DFT results

We ran r2SCAN + spin-orbit coupling on Rb$_{2}$LiAlP$_{2}$ (No. 72) and found that its hole-band spin splitting is 0.00 meV, its linear spin-splitting coefficient for holes is 0.00 eV Å, its conduction-band spin splitting is 0.00 meV and its conduction band spin splitting parameter α$_{c}$ is 0.00 eV Å.

When RbTlHgBr$_{4}$ (No. 11) is calculated with r2SCAN + spin-orbit coupling, the hole-band spin splitting is 0.00 meV, the linear spin-splitting coefficient for holes is 0.00 eV Å, the conduction-band spin splitting is 0.00 meV and the conduction band spin splitting parameter α$_{c}$ is 0.00 eV Å.

When Rb2MgSn (Cmcm) is calculated with r2SCAN + spin-orbit coupling, the hole-band spin splitting is 0.00 meV, the linear spin-splitting coefficient for holes is 0.00 eV Å, the conduction-band spin splitting is 0.00 meV and the conduction band spin splitting parameter α$_{c}$ is 0.00 eV Å.

When indium monoiodide (InI) (No. 63) is calculated with r2SCAN + spin-orbit coupling, the hole-band spin splitting is 0.00 meV, the linear spin-splitting coefficient for holes is 0.00 eV Å, the conduction-band spin splitting is 0.00 meV and the conduction band spin splitting parameter α$_{c}$ is 0.00 eV Å.

When ZnBeGe$_{2}$N$_{4}$ (No. 82) is calculated with r2SCAN + spin-orbit coupling, the hole-band spin splitting is 0.00 meV and the conduction-band spin splitting is 0.00 meV.

When Ba2TaO3N (Immm) is calculated with r2SCAN + spin-orbit coupling, the hole-band spin splitting is 0.00 meV, the linear spin-splitting coefficient for holes is 0.00 eV Å, the conduction-band spin splitting is 0.00 meV and the conduction band spin splitting parameter α$_{c}$ is 0.00 eV Å.

We ran r2SCAN + spin-orbit coupling on C$_{10}$H$_{6}$F$_{4}$I$_{2}$N$_{2}$S (No. 2) and found that its hole-band spin splitting is 0.00 meV, its linear spin-splitting coefficient for holes is 0.00 eV Å, its conduction-band spin splitting is 0.00 meV and its conduction band spin splitting parameter α$_{c}$ is 0.00 eV Å.

We ran r2SCAN + spin-orbit coupling on KBa$_{2}$LaF$_{8}$ (No. 119) and found that its hole-band spin splitting is 0.00 meV and its conduction-band spin splitting is 10 meV.

We ran r2SCAN + spin-orbit coupling on Na2LaYS4 (P2/m) and found that its hole-band spin splitting is 0.00 meV, its linear spin-splitting coefficient for holes is 0.00 eV Å, its conduction-band spin splitting is 0.00 meV and its conduction band spin splitting parameter α$_{c}$ is 0.00 eV Å.

We ran r2SCAN + spin-orbit coupling on BH$_{3}$Se (No. 26) and found that its hole-band spin splitting is 48 meV and its conduction-band spin splitting is 0.00 meV.

When PH4Cl (P4/nmm) is calculated with r2SCAN + spin-orbit coupling, the hole-band spin splitting is 0.00 meV, the linear spin-splitting coefficient for holes is 0.00 eV Å, the conduction-band spin splitting is 0.00 meV and the conduction band spin splitting parameter α$_{c}$ is 0.00 eV Å.

When Ag$_{3}$ZrCl$_{7}$ (No. 8) is calculated with r2SCAN + spin-orbit coupling, the hole-band spin splitting is 15 meV and the conduction-band spin splitting is 0.00 meV.

We ran r2SCAN + spin-orbit coupling on Cs$_{2}$KAlAs$_{2}$ (No. 72) and found that its hole-band spin splitting is 0.00 meV, its linear spin-splitting coefficient for holes is 0.00 eV Å, its conduction-band spin splitting is 0.00 meV and its conduction band spin splitting parameter α$_{c}$ is 0.00 eV Å.

When Cs$_{2}$SiOSe$_{2}$ (No. 12) is calculated with r2SCAN + spin-orbit coupling, the hole-band spin splitting is 0.00 meV, the linear spin-splitting coefficient for holes is 0.00 eV Å, the conduction-band spin splitting is 0.00 meV and the conduction band spin splitting parameter α$_{c}$ is 0.00 eV Å.

When Cs$_{2}$ZrI$_{4}$Cl$_{2}$ (No. 12) is calculated with r2SCAN + spin-orbit coupling, the hole-band spin splitting is 0.00 meV, the linear spin-splitting coefficient for holes is 0.00 eV Å, the conduction-band spin splitting is 0.00 meV and the conduction band spin splitting parameter α$_{c}$ is 0.00 eV Å.

We ran r2SCAN + spin-orbit coupling on C$_{4}$H$_{8}$Br$_{2}$N$_{4}$ (No. 14) and found that its hole-band spin splitting is 0.00 meV, its linear spin-splitting coefficient for holes is 0.00 eV Å, its conduction-band spin splitting is 0.00 meV and its conduction band spin splitting parameter α$_{c}$ is 0.00 eV Å.